Simulation summary

* monoclinic HfO2 (P21/c), C on O's site next to S on O's site, charge +1, spin 1/2, on the O site with 3 Hf at a mean 2.08 Å and the O site with 3 Hf at a mean 2.08 Å, about C1 symmetry, nucleus: O with 3 Hf at 2.04 to 2.27 Å, 2.71 Å from the atom with the most spin: HSE06 isotropic ¹⁷O hyperfine coupling a -7.13 MHz, axial ¹⁷O hyperfine coupling b (A∥ = a + 2b) -5.25 MHz, quadrupole coupling eQVzz/h of ¹⁷O 1.04 MHz, field-gradient asymmetry η 0.34, net spin on the atom (in its Voronoi cell) 0.035 electrons, net s spin on the atom (in its PAW sphere) 0.001 electrons
* alpha-quartz SiO2 (P3221), S on O's site next to Sn on Si's site, charge +3, spin 1/2, about C1 symmetry, nucleus: O with 1 S at 1.55 Å and 1 Si at 1.75 Å, 1.55 Å from the atom with the most spin: PBEsol on HSE06 geometries isotropic ¹⁷O hyperfine coupling a -7.63 MHz, axial ¹⁷O hyperfine coupling b (A∥ = a + 2b) -25.5 MHz, quadrupole coupling eQVzz/h of ¹⁷O -7.59 MHz, net spin on the atom (in its Voronoi cell) 0.148 electrons
* bixbyite In2O3, Be on the In site (Be_{In}), charge 0, spin 1/2, on the In site with 6 O at a mean 2.19 Å, about C1 symmetry, nucleus: O with 3 In at 2.18 to 2.25 Å, with the most spin: r2SCAN on HSE06 geometries (remark: a lower, rearranged state exists; in a test radical the isotropic part was over 25% off the all-electron value) isotropic ¹⁷O hyperfine coupling a -92.8 MHz, axial ¹⁷O hyperfine coupling b (A∥ = a + 2b) -114 MHz
* alpha-quartz GeO2 (No. 152), defect pair of Hf on the Ge site and a Ge vacancy defect (Hf_{Ge}–v_{Ge}), charge -1, spin 1/2, about C1 symmetry, nucleus: O with 1 Ge at 1.70 Å and 1 Hf at 2.02 Å, part of the defect, 3.42 Å from the atom with the most spin: HSE06 isotropic ¹⁷O hyperfine coupling a 0.03 MHz, axial ¹⁷O hyperfine coupling b (A∥ = a + 2b) -0.21 MHz, quadrupole coupling eQVzz/h of ¹⁷O -6.55 MHz, field-gradient asymmetry η 0.23, net spin on the atom (in its Voronoi cell) 0.000 electrons
* α-Al2O3, defect pair of La on the Al site and Si on the Al site (La_{Al}–Si_{Al}), charge 0, spin 1/2, about C1 symmetry, nucleus: O with 3 Al at 1.81 to 2.01 Å, 2.35 Å from the atom with the most spin: r2SCAN on HSE06 geometries (remark: this charge is never the stable one; in a test radical the isotropic part was over 25% off the all-electron value) isotropic ¹⁷O hyperfine coupling a -108 MHz, axial ¹⁷O hyperfine coupling b (A∥ = a + 2b) -12.5 MHz
* rutile TiO2 (No. 136), Mn on the Ti site (Mn_{Ti}), charge +1, spin 2, about C1 symmetry, nucleus: O with 1 Mn at 1.89 Å and 2 Ti at 1.92 to 2.05 Å, 1.89 Å from the atom with the most spin, mean of 4 alike: HSE06 (remark: a lower, rearranged state exists) isotropic ¹⁷O hyperfine coupling a -1.05 MHz, axial ¹⁷O hyperfine coupling b (A∥ = a + 2b) 3.09 MHz, quadrupole coupling eQVzz/h of ¹⁷O -3.83 MHz, field-gradient asymmetry η 0.61, net spin on the atom (in its Voronoi cell) 0.044 electrons, net p spin on the atom (in its PAW sphere) 0.029 electrons
* wurtzite ZnO, defect pair of Ag on the Zn site and Li on the Zn site (Ag_{Zn}–Li_{Zn}), charge -1, spin 1/2, about Cs symmetry, nucleus: O with 2 Zn at 1.92 Å, 1 Ag at 2.02 Å and 1 Li at 2.09 Å, 2.02 Å from the atom with the most spin: DD-PBE0 on HSE06 geometries isotropic ¹⁷O hyperfine coupling a -25.3 MHz, axial ¹⁷O hyperfine coupling b (A∥ = a + 2b) -41.9 MHz, quadrupole coupling eQVzz/h of ¹⁷O -4.75 MHz, net spin on the atom (in its Voronoi cell) 0.254 electrons
* β-Ga2O3, defect pair of Be on the Ga site and Ge on the Ga site (Be_{Ga}–Ge_{Ga}), charge +1, spin 1/2, on the Ga site with 4 O at a mean 1.84 Å and the Ga site with 4 O at a mean 1.84 Å, about C1 symmetry, nucleus: O with 1 Be at 1.60 Å and 2 Ga at 1.84 to 1.95 Å, 2.65 Å from the atom with the most spin: PBEsol on HSE06 geometries isotropic ¹⁷O hyperfine coupling a -6.00 MHz, axial ¹⁷O hyperfine coupling b (A∥ = a + 2b) -16.2 MHz, quadrupole coupling eQVzz/h of ¹⁷O 4.15 MHz, net spin on the atom (in its Voronoi cell) 0.104 electrons
* rutile SnO2, Ag on the Sn site (Ag_{Sn}), charge -1, spin 1, about D2h symmetry, nucleus: O with 3 Sn at 2.04 to 2.08 Å, 4.69 Å from the atom with the most spin, mean of 2 alike: HSE06 isotropic ¹⁷O hyperfine coupling a -5.48 MHz, axial ¹⁷O hyperfine coupling b (A∥ = a + 2b) -1.40 MHz, quadrupole coupling eQVzz/h of ¹⁷O 6.50 MHz, field-gradient asymmetry η 0.17, net spin on the atom (in its Voronoi cell) 0.015 electrons, net s spin on the atom (in its PAW sphere) 0.001 electrons
* ZrSiO4 (No. 141), defect pair of F on the O site and an O vacancy defect (F_{O}–v_{O}), charge -2, spin 1/2, about Cs symmetry, nucleus: O with 1 Si at 1.63 Å and 2 Zr at 2.06 to 2.34 Å, 2.34 Å from the atom with the most spin, mean of 2 alike: r2SCAN on HSE06 geometries (remark: in a test radical the isotropic part was over 25% off the all-electron value) isotropic ¹⁷O hyperfine coupling a -2.16 MHz, axial ¹⁷O hyperfine coupling b (A∥ = a + 2b) -2.39 MHz
* HfSiO4 (I41/amd), N on O's site next to Y on Hf's site, charge 0, spin 1, about Cs symmetry, nucleus: O with 1 Si at 1.63 Å and 2 Hf at 2.13 to 2.29 Å, 2.59 Å from the atom with the most spin, mean of 2 alike: r2SCAN on HSE06 geometries (remark: in a test radical the isotropic part was over 25% off the all-electron value) isotropic ¹⁷O hyperfine coupling a -10.5 MHz, axial ¹⁷O hyperfine coupling b (A∥ = a + 2b) -6.80 MHz
* ordered Hf0.5Zr0.5O2 (No. 7), defect pair of C on the O site and Sc on the Hf site (C_{O}–Sc_{Hf}), polar orthorhombic phase, Hf and Zr in alternate (001) planes, charge 0, spin 1/2, on the O site with 2 Hf and 1 Zr at a mean 2.11 Å, about C1 symmetry, nucleus: O with 2 Hf at 2.13 to 2.18 Å and 2 Zr at 2.16 to 2.28 Å, 4.39 Å from the atom with the most spin: HSE06 (remark: this charge is never the stable one) isotropic ¹⁷O hyperfine coupling a -9.19 MHz, axial ¹⁷O hyperfine coupling b (A∥ = a + 2b) -3.08 MHz, quadrupole coupling eQVzz/h of ¹⁷O -1.31 MHz, field-gradient asymmetry η 0.24, net spin on the atom (in its Voronoi cell) 0.018 electrons, net s spin on the atom (in its PAW sphere) 0.001 electrons
* cubic Y2O3 (Ia-3), Al on Y's site, charge +1, spin 1/2, on the Y site with 6 O at a mean 2.28 Å, about C1 symmetry, nucleus: O with 1 Al at 1.87 Å and 3 Y at 2.39 to 2.57 Å, 2.77 Å from the atom with the most spin: PBEsol on HSE06 geometries isotropic ¹⁷O hyperfine coupling a -6.63 MHz, axial ¹⁷O hyperfine coupling b (A∥ = a + 2b) -20.6 MHz, quadrupole coupling eQVzz/h of ¹⁷O -1.77 MHz, net spin on the atom (in its Voronoi cell) 0.137 electrons
* monoclinic ZrO2, defect pair of Hf on the Zr site and Y on the Zr site (Hf_{Zr}–Y_{Zr}), charge +1, spin 1, about C1 symmetry, nucleus: O with 3 Zr at 2.09 to 2.40 Å and 1 O at 2.26 Å, 2.68 Å from the atom with the most spin: PBEsol on HSE06 geometries isotropic ¹⁷O hyperfine coupling a -22.2 MHz, axial ¹⁷O hyperfine coupling b (A∥ = a + 2b) -26.8 MHz, quadrupole coupling eQVzz/h of ¹⁷O -5.51 MHz, net spin on the atom (in its Voronoi cell) 0.496 electrons
* hexagonal La2O3 (P-3m1), Hf on La's site next to Hf on La's site, charge -1, spin 1/2, about C1 symmetry, nucleus: O with 4 La at 2.32 to 2.39 Å, 4.5 Å from the atom with the most spin: DD-PBE0 on HSE06 geometries (remark: this charge is never the stable one; the cell is far too small for this state) isotropic ¹⁷O hyperfine coupling a -2.29 MHz, axial ¹⁷O hyperfine coupling b (A∥ = a + 2b) -3.67 MHz, quadrupole coupling eQVzz/h of ¹⁷O 0.84 MHz, net spin on the atom (in its Voronoi cell) 0.069 electrons